formula	symmetry	case	functional	remark	calculated Eg [eV]
Cd₂O₄SnZn	Amm2, no. 38	under 2 GPa pressure	PBE+D3(BJ)	doubtful	0.18
WHfS2Se2	Pm	-	r²SCAN+rVV10	-	0.00